Calculated properties

Al3Cu4 (I4/mmm, #139), ε_[001] = +0.5%, uniaxial by EAM (force field) -> volume per atom 13.6 Å³ per atom